Simulation summary

Calculations on RbClO4 (I41/amd) with r2SCAN yield a ρ$_{calc}$ of 3.13 g/cm^3, a decomposition energy (negative if stable) of 46 meV/atom and an E$_{coh}$ of 2.92 eV/atom. Experimentally, RbClO4 (orthorhombic, Pnma) has a density of 3.014 g/cm³ (single crystal).
With r2SCAN, we obtain for V2IrB2 (P4/mbm) a G-modulus of 161 GPa and an E-modulus of 409 GPa.
With HSE06, we obtain for Tl3GaF6 (C2/m) a theoretical band gap E$_g$ of 4.60 eV.
With r2SCAN, we obtain for Cu$_4$Sc$_3$Sn$_3$ (P3m1) a magnetic moment per atom of 0.00 μ_B/atom.
With r2SCAN+rVV10, we obtain for Cu$_2$O$_3$Sr (Cmmm) a largest local moment of 0.51 Bohr magnetons, a net magnetization of 0.00 T and an energy of the lowest non-ferromagnetic order relative to the ferromagnetic state of -105 meV per magnetic atom.
Calculations on As$_2$O$_6$Pb (P$\bar{3}$1m) with HSEsol yield a magnetic moment per atom of 0.00 μ_B/atom.
Calculations on Br$_2$Cl$_5$ScZr$_2$ (C2) with r2SCAN+rVV10 yield a ΔE$_f$ of -2.04 eV/atom.
Calculations on CrCsI$_5$K (P4$_2$mc) with r2SCAN yield a magnetic moment per atom of 0.38 μ_B/atom.